First-principles data

Ru(PF3)* decomposition to Ru* + PF3* on Ru(0001) in the presence of 5.9 preadsorbed P per nm², slab cell with a surface area of 1.02 nm² by r2SCAN+rVV10//rev-vdW-DF2 (remark: this method puts whole depositions too far uphill; the surface itself rearranges; an adsorbed state may be short-lived) => reaction energy (each species adsorbed separately) 0.16 eV